DFT results

At the HSE06 hybrid DFT level, the complex formed by Ti incorporated on the Hf sublattice and Al incorporated on the Hf sublattice in HZO (Pc) (an ordered alloy, in its lowest form at each charge) (remark: its two charges lie on unlike sites or axes; not checked against measurements) shows a transition level above valence band (-1/-2) of 3.94 eV, a pressure coefficient of the transition level's height above the valence band (-1/-2) of 27 meV/GPa and a pressure coefficient of the transition level's depth below the conduction band (-1/-2) of -16 meV/GPa.
At the r2SCAN meta-GGA level, an O atom (bonded to 1 In and 2 Ga; 4.00 Å from the defect) at interstitial H (charge -1; as a hydroxyl; nearest metals Ga at 2.4 Å, In at 2.5 Å, In at 2.7 Å, In at 2.9 Å and In at 3.0 Å) in indium gallium oxide (amorphous, 2 In per 1 Ga) (remark: not checked against measurements; a learned potential made the glass; the structure isn't a minimum in HSE06; it may ionize in a larger cell; metals trap two of the electrons, and in HSE06 such forms are almost never as stable as charge +1; without the cell's charged background, about 0.2 eV higher per unit of positive charge; with the core hole its sign may differ) shows an initial-state O 1s binding-energy shift (relative to its element's mean in the defect-free film) of 0.02 eV and an initial-state O 1s binding-energy shift (relative to the same atom without the defect) of 0.07 eV.
At the r2SCAN+rVV10 level, hexagonal wurtzite GaN with 2.08% anion-site P doping (stress-free, Ga48PN47 cell, uniform polarization reversal through the layered hexagonal structure) shows a volume per cation site (at the transition state) of 22.65 Å³, a c/a ratio (at the transition state) of 1.441 and a calculated band gap (at the transition state) of 1.80 eV.
According to r2SCAN+rVV10, the reaction N-Ta(NtBu)(NEt2)2* + NH3 + NH3 → N-Ta(NtBu)(NH2)(NEt2)* + HNEt2 + NH3 (co-reactant's ligand exchange; following N-H* + Ta(NtBu)(NEt2)3 → N-Ta(NtBu)(NEt2)2* + HNEt2; the grafted Ta is bonded to one NH of the surface) on β-Si$_{3}$N$_{4}$(0001) surface with 6.0 NH$_{2}$/nm² and 6.0 NH/nm² (1.50 nm² cell) has a zero-point correction to the activation barrier (from the adsorbed state) of -0.07 eV, a zero-point correction to the transition-state energy (relative to the separated reactants) of 0.05 eV, a zero-point correction to the co-adsorption energy of both molecules before reaction of 0.12 eV and a zero-point correction to the reaction energy (from the separated reactants to the separated products) of 0.06 eV.
According to r2SCAN+rVV10, the reaction O-H* + O-Hf(OH)3* → (O)2Hf(OH)2* + H2O (condensation; following O-H* + HfCl4 → O-HfCl3* + HCl and then O-HfCl3* + H2O → O-HfCl2(OH)* + HCl and then O-HfCl2(OH)* + H2O → O-HfCl(OH)2* + HCl and then O-HfCl(OH)2* + H2O → O-Hf(OH)3* + HCl; the grafted Hf is bonded to one O and two OH of the surface) on hydroxylated α-Al$_{2}$O$_{3}$(0001) surface (15.3 bridging OH nm⁻²) (1.37 nm² cell) (remark: not checked against measurements) has a reaction energy (to the separated products, at the best site found) of 1.10 eV.
At the HSE06 hybrid DFT level, substitutional Ag in cubic diamond (carbon) (charge +2, spin 1/2, about C3v symmetry, nucleus: C with 4 C at 1.52 to 1.54 Å, 3.64 Å from the atom with the most spin, mean of 3 alike) shows a principal ¹³C hyperfine value (smallest in size) of 7.01 MHz, a principal ¹³C hyperfine value (middle in size) of 7.13 MHz, a principal ¹³C hyperfine value (largest in size) of 12.3 MHz and a core-polarization part of the isotropic ¹³C hyperfine coupling of -1.38 MHz.
According to harmonic transition-state theory on optB88-vdW//rev-vdW-DF2, surface decomposition of SiClI* to SiI* + Cl* on the Si termination of Mo$_{5}$Si$_{3}$(110) (remark: the same calculation in rev-vdW-DF2 missed its lab check on barriers) has a log10 of the forward rate constant in s⁻¹ (200 °C) of 4.4, a log10 of the forward rate constant in s⁻¹ (300 °C) of 5.8, a log10 of the forward rate constant in s⁻¹ (400 °C) of 6.8 and a log10 of the backward rate constant in s⁻¹ (300 °C, per site at unit coverages) of 3.1.
According to PBE0-D3(BJ)/SMD//B3LYP-D4, the aqueous cleavage of the Si-O bond of Si(OH)2F-OSiH3 (a cluster model of SiO2) by HF2⁻ (1 further explicit water, etchant at 1 mol/L, associative path) (remark: this method missed its lab check; the change with temperature is unreliable; with so few waters the barrier may be far off) has a log10 of the Eyring rate per bond in s⁻¹ (80 °C, 1 mol/L of etchant) of 6.0.
According to transition-state theory on r2SCAN+rVV10, the etch step (*O)SiF3 + CF3(g) → *O• + SiF3(CF3)(g) (CF3• breaking the last Si-O back bond, from the Si side; once the site has reacted with 2 HF) on amorphous SiO2 with 4.1 F per nm² (at a site where one Si atom starts bonded to F at 1.56, F at 1.57, F at 1.57, O at 1.60 Å, 1.45 nm² cell) (remark: this method missed its lab check on barriers; a lower path may exist; one patch of a glass that a learned potential made; one site of one small amorphous model; semilocal DFT tends to lower or remove radicals' barriers; the products lie above the transition state; the surface is metastable, as it has a lower form) has a log10 of the rate of crossing the barrier in s⁻¹ (from the gas at 1 Torr, per free site, 25 °C) of -48.3, a log10 of the rate of crossing the barrier in s⁻¹ (from the gas at 1 Torr, per free site, 250 °C) of -27.5, a log10 of the rate of crossing the barrier in s⁻¹ (from the gas at 1 Torr, per free site, 600 °C) of -16.2, a log10 of the rate constant of crossing the barrier in s⁻¹ (from the adsorbed state, 25 °C) of -41.7, a log10 of the rate constant of crossing the barrier in s⁻¹ (from the adsorbed state, 250 °C) of -19.4 and a log10 of the rate constant of crossing the barrier in s⁻¹ (from the adsorbed state, 600 °C) of -7.5.
According to r2SCAN+rVV10, a bilayer of α-In2Se3-type Ga2Te3 (fourfold side down) in AbBcA BcCaB stacking (sites lettered from the bottom, anions in capitals) (remark: not checked against measurements; rough, as the gap is nearly or fully closed; a layer's own planes slip at some shifts, so it may keep its form only by symmetry) has a valence band maximum relative to the vacuum above (at 0.30 of the way from Γ to M) of -5.381 eV, a share of the valence band maximum on layer 1 from the bottom of 0.00 %, a share of the valence band maximum on layer 2 from the bottom of 100 %, a conduction band minimum relative to the vacuum above (at M) of -5.379 eV, a share of the conduction band minimum on layer 1 from the bottom of 87 % and a share of the conduction band minimum on layer 2 from the bottom of 13 %.
At the optB88-vdW//rev-vdW-DF2 level, the reaction Ru(hfac)2(CO)2* → Ru(hfac)2(CO)* + CO* on Ru(0001) precovered with 0.6 hfac per nm² (1.59 nm² cell, hfac: hexafluoroacetylacetonate) (remark: the same calculation in rev-vdW-DF2 missed its lab check on clean surfaces' barriers) shows an energy of the transition state less that on the clean surface, both relative to the gas of -0.19 eV.
According to DD-PBE0 on HSE06 geometries, Tc on Hf's site in monoclinic HfO2 (P21/c) (charge +2, spin 1/2, about C1 symmetry, nucleus: O with 1 Tc at 1.86 Å and 2 Hf at 2.23 to 2.27 Å, 1.86 Å from the atom with the most spin) has an isotropic ¹⁷O hyperfine coupling a of -3.57 MHz, an axial ¹⁷O hyperfine coupling b (A∥ = a + 2b) of -13.5 MHz, a quadrupole coupling eQVzz/h of ¹⁷O of -5.03 MHz and a net spin on the atom (in its Voronoi cell) of 0.061 electrons.
At the r2SCAN meta-GGA level, BAs (F-43m) with Si on 6.25% of the B sites (2.3×10²¹ cm⁻³) (periodic array of neutral dopants, at the undoped r2SCAN lattice, no spin-orbit coupling) (remark: the same calculation in HSE06 missed its lab check; the Fermi level is uncertain) shows a Fermi level above the valence band edge of 1.694 eV.
At the r2SCAN+rVV10 level, the ligand transfer F* + SiHCl(CH3)2 → Cl* + SiHF(CH3)2, which hands Cl to a top Ga atom (originally bonded to 5 F) on fivefold site of GaF$_{3}$(01$\bar{1}$2) (2.01 nm² cell) (remark: not checked against measurements; the ligand ends on another atom) shows a reaction energy (from the most strongly bound state found to the separated products) of 1.45 eV.
At the r2SCAN meta-GGA level, an O atom (bonded to 1 Ga and 2 Zn; 3.54 Å from the defect) at interstitial H (charge -1; as a hydroxyl; nearest metals Ga at 2.4 Å, Ga at 2.6 Å, Zn at 2.7 Å, Ga at 2.8 Å and Ga at 2.8 Å) in amorphous Ga-Zn oxide (Ga:Zn = 1:1) (remark: such values missed their lab check; a learned potential made the glass; metals trap two of the electrons) shows a quadrupole coupling C_Q of ¹⁷O of 5.10 MHz and a field-gradient asymmetry η of 0.71.
According to r2SCAN+rVV10, the reaction NH3(g) → NH2* + H* (dissociative adsorption; NH2 goes to the Ge atom and H to the Sn atom) at the two atoms of one dimer (bare Ge and bare Sn) on H-terminated Ge(001)-(2×1) except at the reaction site (2.56 nm² cell) (remark: this method missed its lab check on barriers) has an activation barrier (from the adsorbed state) of 1.57 eV, a transition-state energy (relative to the separated reactants) of 0.42 eV and a reverse barrier of 1.18 eV.
According to ωB97M-V/SMD//B3LYP-D4, the intermediate in the aqueous oxidation of the Si-Si bond of Si(SiH$_{3}$)$_{2}$F-SiH$_{3}$ (a cluster model of silicon) by ClO⁻ (3 further explicit waters, etchant at 1 mol/L, multistep oxidation; at this point: adduct) has a Si-Si Wiberg bond order (bond to the leaving group) of 0.93, an intrinsic atomic orbital charge on the central Si of 0.58 e, an intrinsic atomic orbital charge on the leaving Si of 0.36 e and a Si-O Wiberg bond order (new bond) of 0.39.
According to r2SCAN meta-GGA, brittle cleavage along a (111) sheet of Cr solutes occupying Rh lattice sites in cubic rhodium (Fm$\bar{3}$m) (4.0 Cr per nm² or 1 per 4 primitive cells of the plane, neutral cell, cut between atomic planes 2.19 Å apart, with Cr in the crystal before cleaving) (remark: r2SCAN probably overstates the clean faces' magnetism) has a Bader charge of Cr of 1.01 e, a shortest Cr-Rh distance of 2.675 Å, a magnetic moment of Cr of 2.60 μB and an expansion normal to the sheet of 0.02 Å.
At the RPBE on rescaled r2SCAN geometries level, He at an interstitial site in orthorhombic molybdenum mononitride (Pnma) (most stable site, He next to 4 N and 3 Mo, He taken from He gas) (remark: not checked against measurements; the defect's cell may have distorted, which slightly raises its energy) shows a solution energy (without zero-point energy) of 4.66 eV and a solution energy (with zero-point energy from r2SCAN) of 4.82 eV.
At the RPBE on r2SCAN geometries level, $\mathrm{Mg_{i}}$ migration in tetragonal molybdenum disilicide (I4/mmm) (remark: not checked against measurements; may not be converged with the cell's size) shows a solution energy at the highest saddle (against bulk Mg) of 7.53 eV.
According to HSE06 hybrid DFT, vanadium incorporated on the Al sublattice in tetragonal Al1 Ga1 Sb2 (P$\bar{4}$m2) (an ordered alloy, with the pure elements as reservoirs) (remark: a hybrid suits this metal reservoir poorly; not checked against measurements) has a formation energy with Fermi level in mid gap of 0.79 eV, a most stable charge with Fermi level in mid gap of 0.00 e, a formation energy with Fermi level at valence band top (charge 0) of 0.79 eV and a formation energy with Fermi level at valence band top (charge -1) of 1.53 eV.
According to PBEsol ΔSCF on r2SCAN+rVV10 geometries, a surface O atom (bonded to 2 Ti, and to Ti of the adsorbate; 1.1 Å below the adsorbate-free surface's top heavy atom) beside the adsorbed product of the step O-H* + Ti(OMe)4 → O-Ti(OMe)3* + MeOH on hydroxylated anatase TiO2(001), with 4.7 terminal OH per nm² (coverage 0.78 per nm²) (remark: its lab check passed, but had no case like this; the real surface's full reconstruction is left out; the product may have lower forms) has a core-level O 1s binding energy (from the vacuum level of the adsorbate-free surface, calibrated to one measured line) of 535.33 eV and a core-level O 1s binding-energy shift (relative to the substrate's own line) of -0.35 eV.
At the ωB97X-D3(BJ) level, the gas-phase reaction MoO2Br2 + Si(NH2)(OSiH3)3 → MoO(OSi(OSiH3)3)(NH2)Br2 (second reactant: a molecular model of an amino group on oxide; surface modeled: silicon oxynitride) shows a Hirshfeld charge on the Mo in the first reactant of 0.83 e, a Si-N distance (reacting bond in the second reactant) of 1.70 Å, a Si-N Mayer bond order (reacting bond in the second reactant) of 1.31 and a Hirshfeld charge on the Si at the reaction site in the second reactant of 0.58 e.
At the harmonic transition-state theory on rev-vdW-DF2 level, SiH$_{2}$I$_{2}$* → SiH$_{2}$I* + I* on Si-terminated tetragonal WSi$_{2}$(112) with 14.5 preadsorbed Si atoms/nm² (1.24 nm² cell) (remark: this method missed its lab check on clean surfaces' barriers; an adsorbed state may be short-lived; the barrier may be far too high, as the path may not begin at the reactant's lowest pose; the search may have missed a lower arrangement of the layer) shows a log10 of the backward rate constant in s⁻¹ (300 °C, per site at unit coverages) of -1.8.
At the rev-vdW-DF2 on r2SCAN+rVV10 geometries level, the reaction Zn-O + H2 → Zn-H + H-O of one molecule with one Zn-O bond in glassy InGaZnO$_{4}$ (mean over 3 typical bonds) (remark: the same calculation in r2SCAN+rVV10 missed its lab check on reaction energies; a learned potential made the glass; the search is unsure in glasses with a metal; reducing the cations instead may be far more favourable) shows a reaction energy (from the free gas and the empty glass, negative if favourable) of 1.29 eV.
According to r2SCAN meta-GGA, I-doped wurtzite CdSe (P6₃mc) with I on 1.39% of the Se sites (2.4×10²⁰ cm⁻³) (periodic array of neutral dopants, at the undoped r2SCAN+rVV10 lattice, no spin-orbit coupling) (remark: not checked against measurements) has a Fermi level above the conduction band edge (undoped host with as many electrons in jellium) of 0.815 eV.
According to RPBE//rev-vdW-DF2, SiH$_{2}$Cl$_{2}$(ad) → SiHCl$_{2}$(ad) + H(ad) on RuSi(110) (CsCl prototype, Ru/Si-terminated) with CO precoverage 6.2 nm⁻² (0.97 nm² cell) has a reverse activation barrier from the separately adsorbed products of 0.94 eV, an energy of the transition state relative to the gas-phase reactant of 0.98 eV and an energy of the transition state less that on the clean surface, both relative to the gas of 1.44 eV.
According to r2SCAN+rVV10, the etch step (*Ge)(*Si)GeF2 + HF(g) → (*Si)GeF3 + *GeH (HF breaking the Ge-Ge back bond; once the site has reacted with 1 F2) on Si$_{0.5}$Ge$_{0.5}$(100)-(2×1):F (one F per dimer atom) (at the Ge that starts bonded to F at 1.72, F at 1.78, Si at 2.40 and Ge at 2.43 Å, whose 2.43 Å bond breaks, 1.22 nm² cell) (remark: not checked against measurements; one random arrangement of the alloy) has an adsorption energy before reaction (negative if bound) of -0.57 eV and a reaction energy (from the separated reactants to the product) of -0.02 eV.
At the r2SCAN-D4/SMD//B3LYP-D4 level, aqueous Si-Cl hydrolysis on post-halogen-etch Si (Si(SiH$_{3}$)$_{3}$-Cl cluster) with H$_{3}$O⁺ as the acid (2 further explicit waters, etchant at 1 mol/L, associative path) (remark: this method missed its lab check; no saddle was found, so a constrained structure stands in for it; probably too high, as the hydronium must stay beside the bond) shows a Gibbs energy of the first transition state relative to the separated reactants (Si-O forms, 25 °C) of 82.4 kJ/mol and a Gibbs energy of the second transition state relative to the separated reactants (Si-Cl breaks and H transfer, 25 °C) of 79.6 kJ/mol.
At the r2SCAN+rVV10 level, the reaction Y* + TaF5(g) → [1 Ta in Y's place, with 2 F adsorbed]* + YF3(g) at a top Y atom (originally bonded to 5 O) on clean Y$_{2}$O$_{3}$(111) surface of the bixbyite phase (1.94 nm² cell) (remark: not checked against measurements) shows a reaction energy of the conversion of -2.92 eV.
At the LAK ΔSCF on r2SCAN geometries level, an In atom (neighbours O at 2.07, 2.14, 2.19 and 2.24 Å; H at 1.89 Å; nearest metal Zn at 2.99 Å; 1.89 Å from the defect) at an O vacancy holding two H (charge +2; as one H on metal and a hydroxyl; the missing O was bonded to 4 In; nearest metals In at 2.2 Å, In at 2.2 Å, In at 2.5 Å, Zn at 3.0 Å and In at 3.1 Å) in a-InGaZnO (In:Ga:Zn = 2:1:3) (remark: not checked against measurements; a learned potential made the glass; includes a lasting rearrangement of the glass; without the cell's charged background, about 0.2 eV higher per unit of positive charge) shows a core-level In 3d binding-energy shift (relative to its element's mean in the defect-free film) of 0.14 eV.
At the rev-vdW-DF2 level, the dissociation step *SiFN(CH$_{3}$)$_{2}$ → *N(CH$_{3}$)$_{2}$ + *SiF on the (0001) facet of Ti$_{5}$Si$_{3}$ terminated by both Si and Ti (remark: this method missed its lab check; the program warned about an electronic state) shows an activation barrier from the adsorbed reactant of 1.33 eV.